| compound | symmetry | case | method | result |
|---|---|---|---|---|
| VW | Pm-3m | double counting: fixed, kelvin: 600 | PBEsol+DMFT at 600 K with a fixed double counting | magnetic ions' share of the states at the poorer edge of the gap by DMFT, taken as 0 if there is no gap or a wide band sets it 0.00 % |
| Ta₂MnFe₃ | P6₃/mmc | - | PBEsol+DMFT at 600 K with a fixed double counting | magnetic ions' share of the states at the poorer edge of the gap by DMFT, taken as 0 if there is no gap or a wide band sets it 0.00 % |
| Fe₅Ga₂Si | I4/mmm | - | PBEsol+DMFT at 600 K with a fixed double counting | magnetic ions' share of the states at the poorer edge of the gap by DMFT, taken as 0 if there is no gap or a wide band sets it 0.00 %; mean lasting moment of the Fe atoms by DMFT 1.52 μB |
| Hf₃MnN | Cmcm | double counting: fixed, kelvin: 600 | r2SCAN+DMFT at 600 K with a fixed double counting | magnetic ions' share of the states at the poorer edge of the gap by DMFT, taken as 0 if there is no gap or a wide band sets it 0.00 % |